[a mean-field microkinetic model on r2SCAN+rVV10//rev-vdW-DF2 (worse than guessing on published processes)] thermal atomic layer deposition of Ir by sequential exposure of Ir(111) to (η⁵-C₅H₄Et)Ir(η⁴-1,5-C₈H₁₂) and O₃, doses: 10 Pa for 2 s then 100 Pa for 10 s, with 5 s purges, cod: 1,5-cyclooctadiene (remark: this model missed its lab check; the model has no sink for the precursor's carbon, so any that stays limits growth; no sign that the precursor is stable; saturation is unsure, as dense layers rebuild the surface): highest temperature of the ALD window (scanned from 50 to 400 °C) = 400 °C